## a-SiO2 slab with 4.1 surface OH per nm², full inhibitor layer of butanoic acid (bound by nPrCOOH + OH* → C4H7O2* + H2O), 1.45 nm² surface unit cell, packing density 3.4 molecules/nm²
r2SCAN+rVV10 results
remark: one patch of a glass that a learned potential made; the slab has a lower form
highest occupied level of the slab (relative to vacuum): -6.74 eV
lowest unoccupied level of the slab (relative to vacuum): -1.71 eV